DFT results

ωB97M-V//r2SCAN+rVV10 run on W(NtBu)2(NMe2)2 adsorbed on α-cristobalite SiO2(101) with 2.4 OSiMe3 and 2.4 OH per nm², coverage 0.61 × 10¹⁴ cm⁻², molecular state (remark: not checked against measurements; one of several forms of this termination) finished: adsorption energy (negative if bound) = -0.99 eV